Within harmonic transition-state theory on RPBE//rev-vdW-DF2, the surface reaction CH₂CHCC* → CHCHCC* + H* on the Si-terminated PtSi(011) surface (axes b < a < c) (remark: the surface itself rearranges) is found to have a log10(k_f/s⁻¹) at 200 °C of 5.1, a log10(k_f/s⁻¹) at 300 °C of 6.6 and a log10(k_f/s⁻¹) at 400 °C of 7.7. F loss from SiF₃CH₃* to give SiF₂CH₃* and F* on the Si-terminated (101̄1) facet of hexagonal-phase MoSi₂ was studied in harmonic transition-state theory on optB88-vdW//rev-vdW-DF2 (remark: the same calculation in rev-vdW-DF2 missed its lab check on barriers), where its log10(k_f/s⁻¹) at 200 °C equals -0.9, its log10(k_f/s⁻¹) at 300 °C equals 1.2, its log10(k_f/s⁻¹) at 400 °C equals 2.8, its log₁₀(k_−1/s⁻¹), reverse step, per site with θ = 1 for each reacting adsorbate, T = 300 °C equals 2.6 and its log₁₀ of the surface reaction probability per collision from the gas phase at 300 °C equals -11.0. the elementary step N₂H₄* + Cl* → NH₂NH* + HCl* on Rh(211) was studied in harmonic transition-state theory on RPBE//rev-vdW-DF2 (remark: freeing the products takes more than this barrier; a reactant or product has no intact minimum), where its log10 of the site-normalized forward rate constant in s⁻¹ at unit coverages, 200 °C equals 0.1, its log10 of the site-normalized forward rate constant in s⁻¹ at unit coverages, 300 °C equals 2.6 and its log10 of the site-normalized forward rate constant in s⁻¹ at unit coverages, 400 °C equals 4.3. Within harmonic transition-state theory on rev-vdW-DF2, SiClI(ads) → SiCl(ads) + I(ads) on Ni-terminated δ-Ni₂Si(100) (axes b < a < c) (remark: this method missed its lab check on barriers; an adsorbate has partly split; the saddle has no imaginary mode on a rigid slab) is found to have a log10(k_f/s⁻¹) at 200 °C of 8.1, a log10(k_f/s⁻¹) at 300 °C of 8.9 and a log10(k_f/s⁻¹) at 400 °C of 9.5. Within harmonic transition-state theory on rev-vdW-DF2, *AlH(CH₃)₂F → *Al(CH₃)₂F + *H on RuAl(100) (Al-terminated) (remark: this method missed its lab check on barriers; only an estimate, as no saddle converged) is found to have a log10(k_f/s⁻¹) at 200 °C of 5.8, a log10(k_f/s⁻¹) at 300 °C of 7.1, a log10(k_f/s⁻¹) at 400 °C of 8.0 and a log₁₀(k_−1/s⁻¹), reverse step, per site with θ = 1 for each reacting adsorbate, T = 300 °C of 9.7. Within harmonic transition-state theory on r2SCAN+rVV10//rev-vdW-DF2, CH₂CH* → C₂H₂* + H* on Ru(101̄5) (remark: the same calculation in rev-vdW-DF2 missed its lab check on barriers) is found to have a log10(k_f/s⁻¹) at 200 °C of 9.5, a log10(k_f/s⁻¹) at 300 °C of 10.2, a log10(k_f/s⁻¹) at 400 °C of 10.6 and a log₁₀(k_−1/s⁻¹), reverse step, per site with θ = 1 for each reacting adsorbate, T = 300 °C of 3.4. the reaction (CH3)2NNH2* → N(CH3)2* + NH2* on Ir(111) precovered with 11.6 F per nm² (1.03 nm² cell) was studied in harmonic transition-state theory on optB88-vdW//rev-vdW-DF2 (remark: the same calculation in rev-vdW-DF2 missed its lab check on clean surfaces' barriers; may be too fast, as any rise to the separated fragments isn't counted), where its log10(k_f/s⁻¹) at 200 °C equals 6.5, its log10(k_f/s⁻¹) at 300 °C equals 7.8 and its log10(k_f/s⁻¹) at 400 °C equals 8.7. the step Al(CH₃CH(CH₂)CH₃)Cl₂* → AlCl₂* + CH₃CH(CH₂)CH₃* on the Al/Co-terminated CoAl(110) surface was studied in harmonic transition-state theory on r2SCAN+rVV10//rev-vdW-DF2 (remark: the same calculation in rev-vdW-DF2 missed its lab check on barriers; no saddle, as the path falls straight to the products; the slab's lower magnetic state isn't used), where its log10(k_f/s⁻¹) at 200 °C equals 12.2, its log10(k_f/s⁻¹) at 300 °C equals 12.2, its log10(k_f/s⁻¹) at 400 °C equals 12.3, its log₁₀(k_−1/s⁻¹), reverse step, per site with θ = 1 for each reacting adsorbate, T = 300 °C equals 7.7 and its log₁₀ of the surface reaction probability per collision from the gas phase at 300 °C equals 0.0. the reaction MoO(OH)* + H* → MoO* + H₂O* on Si-terminated Mo₅Si₃(110) was studied in harmonic transition-state theory on rev-vdW-DF2 (remark: this method missed its lab check on barriers; the saddle is only one stage's, and another may be higher; a lower path, on which other bonds change too, may exist; DFT didn't follow the whole path), where its log10 of the site-normalized forward rate constant in s⁻¹ at unit coverages, 200 °C equals -7.1, its log10 of the site-normalized forward rate constant in s⁻¹ at unit coverages, 300 °C equals -3.7, its log10 of the site-normalized forward rate constant in s⁻¹ at unit coverages, 400 °C equals -1.3 and its log₁₀(k_−1/s⁻¹), reverse step, per site with θ = 1 for each reacting adsorbate, T = 300 °C equals 7.7. the reaction CH3I* → CH3* + I* on Mo(111) was studied in harmonic transition-state theory on RPBE//rev-vdW-DF2, where its log10(k_f/s⁻¹) at 200 °C equals 10.2, its log10(k_f/s⁻¹) at 300 °C equals 10.6, its log10(k_f/s⁻¹) at 400 °C equals 10.8, its log₁₀(k_−1/s⁻¹), reverse step, per site with θ = 1 for each reacting adsorbate, T = 300 °C equals -6.4 and its log₁₀ of the surface reaction probability per collision from the gas phase at 300 °C equals -0.9. the surface reaction CH₂CHCC_ads → CHCHCC_ads + H_ads on IrAl(110), Al/Ir termination was studied in harmonic transition-state theory on r2SCAN+rVV10//rev-vdW-DF2 (remark: the same calculation in rev-vdW-DF2 missed its lab check on barriers), where its log10(k_f/s⁻¹) at 200 °C equals 10.4, its log10(k_f/s⁻¹) at 300 °C equals 10.9, its log10(k_f/s⁻¹) at 400 °C equals 11.3 and its log₁₀(k_−1/s⁻¹), reverse step, per site with θ = 1 for each reacting adsorbate, T = 300 °C equals 5.6. the reaction Ti(N(CH3)2)2Cl* + Al(CH3)2Cl2* → Ti(N(CH3)2)2(CH3)Cl* + Al(CH3)Cl2* on Al-terminated γ-TiAl(110) was studied in harmonic transition-state theory on optB88-vdW//rev-vdW-DF2 (remark: the same calculation in rev-vdW-DF2 missed its lab check on barriers; the program warned about an electronic state; close to its periodic image, so may depend on the cell's size; only an estimate, as no saddle converged), where its log10 of the site-normalized forward rate constant in s⁻¹ at unit coverages, 200 °C equals -3.2, its log10 of the site-normalized forward rate constant in s⁻¹ at unit coverages, 300 °C equals -1.0, its log10 of the site-normalized forward rate constant in s⁻¹ at unit coverages, 400 °C equals 0.6 and its log₁₀(k_−1/s⁻¹), reverse step, per site with θ = 1 for each reacting adsorbate, T = 300 °C equals 1.1. Within harmonic transition-state theory on rev-vdW-DF2, *AlH(CH₃)Cl → *AlH(CH₃) + *Cl on Al₃Ti(110) (Al-terminated) (remark: this method missed its lab check on barriers) is found to have a log10(k_f/s⁻¹) at 200 °C of 10.6, a log10(k_f/s⁻¹) at 300 °C of 11.0, a log10(k_f/s⁻¹) at 400 °C of 11.3, a log₁₀(k_−1/s⁻¹), reverse step, per site with θ = 1 for each reacting adsorbate, T = 300 °C of 12.5 and a log₁₀ of the surface reaction probability per collision from the gas phase at 300 °C of 0.0. Within harmonic transition-state theory on RPBE//rev-vdW-DF2, the reaction Ti(CH₂)* → Ti* + CH₂* on N/Ti-terminated TiN(100) is found to have a log10(k_f/s⁻¹) at 200 °C of -10.8, a log10(k_f/s⁻¹) at 300 °C of -6.9, a log10(k_f/s⁻¹) at 400 °C of -4.2 and a log₁₀(k_−1/s⁻¹), reverse step, per site with θ = 1 for each reacting adsorbate, T = 300 °C of 10.8. the reaction Sc(CH3CH(CH2)CH3)I2* → Sc(CH3C(CH2)CH3)I2* + H* on Al/Sc-terminated Al3Sc(111) was studied in harmonic transition-state theory on optB88-vdW//rev-vdW-DF2 (remark: the same calculation in rev-vdW-DF2 missed its lab check on barriers; the barrier may be too low, as DFT didn't follow the whole path), where its log10(k_f/s⁻¹) at 200 °C equals 7.4, its log10(k_f/s⁻¹) at 300 °C equals 8.4, its log10(k_f/s⁻¹) at 400 °C equals 9.1 and its log₁₀(k_−1/s⁻¹), reverse step, per site with θ = 1 for each reacting adsorbate, T = 300 °C equals 6.8. SiH₃CH₃* → SiH₂CH₃* + H* on W(110) was studied in harmonic transition-state theory on optB88-vdW//rev-vdW-DF2 (remark: the same calculation in rev-vdW-DF2 missed its lab check on barriers; it probably has a faster way to split), where its log10(k_f/s⁻¹) at 200 °C equals 12.8, its log10(k_f/s⁻¹) at 300 °C equals 12.8, its log10(k_f/s⁻¹) at 400 °C equals 12.8, its log₁₀(k_−1/s⁻¹), reverse step, per site with θ = 1 for each reacting adsorbate, T = 300 °C equals 9.8 and its log₁₀ of the surface reaction probability per collision from the gas phase at 300 °C equals 0.0. the reaction HF* → F* + H* on Si-terminated C49-TiSi2(021) (axes a < c < b) was studied in harmonic transition-state theory on rev-vdW-DF2 (remark: this method missed its lab check on barriers), where its log10(k_f/s⁻¹) at 200 °C equals 12.4, its log10(k_f/s⁻¹) at 300 °C equals 12.2, its log10(k_f/s⁻¹) at 400 °C equals 12.1, its log₁₀(k_−1/s⁻¹), reverse step, per site with θ = 1 for each reacting adsorbate, T = 300 °C equals 0.2 and its log₁₀ of the surface reaction probability per collision from the gas phase at 300 °C equals -0.2. the reaction cyclo[CH(SiI2)CHCHCHCH]* → (Cp)* + SiI2* on Si-terminated CoSi2(111) was studied in harmonic transition-state theory on r2SCAN+rVV10//rev-vdW-DF2 (remark: the same calculation in rev-vdW-DF2 missed its lab check on barriers), where its log10(k_f/s⁻¹) at 200 °C equals 9.5, its log10(k_f/s⁻¹) at 300 °C equals 10.3, its log10(k_f/s⁻¹) at 400 °C equals 10.8 and its log₁₀(k_−1/s⁻¹), reverse step, per site with θ = 1 for each reacting adsorbate, T = 300 °C equals 8.2. the reaction Ta(CH3C(CH2)(CH3)N)* → Ta* + CH3C(CH2)(CH3)N* on Al-terminated Al3Ta(110) was studied in harmonic transition-state theory on RPBE//rev-vdW-DF2 (remark: the surface itself rearranges), where its log10(k_f/s⁻¹) at 200 °C equals -10.0, its log10(k_f/s⁻¹) at 300 °C equals -6.0, its log10(k_f/s⁻¹) at 400 °C equals -3.2 and its log₁₀(k_−1/s⁻¹), reverse step, per site with θ = 1 for each reacting adsorbate, T = 300 °C equals 5.3. Within harmonic transition-state theory on rev-vdW-DF2, CHOH* dissociation to CH* + OH* on Mo₃Si(110)-Si (remark: this method missed its lab check on barriers) is found to have a log10(k_f/s⁻¹) at 200 °C of 9.5, a log10(k_f/s⁻¹) at 300 °C of 10.2, a log10(k_f/s⁻¹) at 400 °C of 10.7 and a log₁₀(k_−1/s⁻¹), reverse step, per site with θ = 1 for each reacting adsorbate, T = 300 °C of -0.2. Within harmonic transition-state theory on rev-vdW-DF2, the conversion of Mo(NH)F₂* and H* to Mo(NH)F* and HF* on the mixed Mo–N termination of β-Mo₂N(001) (remark: this method missed its lab check on barriers) is found to have a log10 of the site-normalized forward rate constant in s⁻¹ at unit coverages, 200 °C of -2.8, a log10 of the site-normalized forward rate constant in s⁻¹ at unit coverages, 300 °C of 0.1, a log10 of the site-normalized forward rate constant in s⁻¹ at unit coverages, 400 °C of 2.1 and a log₁₀(k_−1/s⁻¹), reverse step, per site with θ = 1 for each reacting adsorbate, T = 300 °C of 11.9. the reaction Si3H8* → SiH3SiH2* + SiH3* on Si-terminated NbSi2(10-12) was studied in harmonic transition-state theory on RPBE//rev-vdW-DF2 (remark: it probably has a faster way to split; no saddle was found on the path), where its log10(k_f/s⁻¹) at 200 °C equals 12.9, its log10(k_f/s⁻¹) at 300 °C equals 13.0, its log10(k_f/s⁻¹) at 400 °C equals 13.1, its log₁₀(k_−1/s⁻¹), reverse step, per site with θ = 1 for each reacting adsorbate, T = 300 °C equals 5.4 and its log₁₀ of the surface reaction probability per collision from the gas phase at 300 °C equals -4.5. Within harmonic transition-state theory on r2SCAN+rVV10//rev-vdW-DF2, the reaction SiN(C(CH3)(NCH(CH3)2))(CH(CH3)2)* → iPr-amd* + Si* on Ni/Si-terminated NiSi(111) (iPr-amd: N,N'-diisopropylacetamidinate) (remark: the same calculation in rev-vdW-DF2 missed its lab check on barriers; the barrier may be too low, as DFT didn't follow the whole path) is found to have a log10(k_f/s⁻¹) at 200 °C of 2.6, a log10(k_f/s⁻¹) at 300 °C of 4.4, a log10(k_f/s⁻¹) at 400 °C of 5.7 and a log₁₀(k_−1/s⁻¹), reverse step, per site with θ = 1 for each reacting adsorbate, T = 300 °C of 1.7. SiClCH₃* → CH₃* + SiCl* on Ni(111) was studied in harmonic transition-state theory on r2SCAN+rVV10//rev-vdW-DF2 (remark: the same calculation in rev-vdW-DF2 missed its lab check on barriers), where its log10(k_f/s⁻¹) at 200 °C equals 2.8, its log10(k_f/s⁻¹) at 300 °C equals 4.5, its log10(k_f/s⁻¹) at 400 °C equals 5.6 and its log₁₀(k_−1/s⁻¹), reverse step, per site with θ = 1 for each reacting adsorbate, T = 300 °C equals 5.9.